{"compound": "TiN", "space_group": "Fm-3m, cubic", "system": "(332) face, unreconstructed, vicinal to Ti-ended (111), second lowest-energy edge termination in PBEsol at midway chemical potentials, whose least coordinated atom is Ti with 2 neighbours, with 0.33 fewer N atoms per period than the crystal and its terraces would have", "method": "DFT (PBEsol)", "remark": "not checked against measurements", "E_vac − EF [eV]": 4.24, "experiment": "TiN (Fm-3m): work function = 3.74 eV"}
{"compound": "tetragonal TiSrO3", "system": "defect pair of a H interstitial defect and Mg substituting for Ti, charge -1, atom: O with 1 H at 0.98 Å, 1 Mg at 2.08 Å, 1 Ti at 2.08 Å and 4 Sr at 2.63 to 3.00 Å, 1.0 Å from the defect", "method": "HSE06 ΔSCF on r2SCAN geometries", "remark": "such values missed their lab check", "O 1s core-level shift relative to the same site in the perfect crystal [eV]": 1.85, "O 1s XPS chemical shift vs. the mean of all oxygen sites in the defect-free crystal [eV]": 1.86}
{"compound": "first transition state of aqueous hydrolytic scission of the Si-Si bond in SiF3-SiH2OH, a silicon cluster model", "system": "3 further explicit waters, in pure water, associative path; at this point: Si-O forms and H transfer", "method": "ωB97M-V/SMD//B3LYP-D4", "Si-Si Wiberg bond order (bond to the leaving group)": 0.86, "IAO charge on the central Si atom [e]": 1.61, "IAO partial charge of the leaving silicon atom [e]": 0.77, "Wiberg bond index of the forming Si–O bond": 0.45}
{"compound": "low-density amorphous structure of InGaZnO4 at 5.24 grams per cubic centimetre", "system": "In atom (bonded to 5 O; 3.61 Å from the defect) at an O vacancy with one H 2.8 Å away (charge -1; as H on metal; the missing O was bonded to 2 Ga and 2 Zn; the metals nearest to the vacant site are Ga at 1.5 Å, Ga at 1.6 Å, Zn at 2.5 Å, Zn at 2.8 Å and Ga at 3.6 Å)", "method": "LAK on r2SCAN geometries", "remark": "such values missed their lab check, which had only other elements; a learned potential made the glass; metals trap two of the electrons, and in HSE06 such forms are almost never as stable as charge +1; the sign means little, as η is near 1", "C_Q(¹¹⁵In) [MHz]": 141}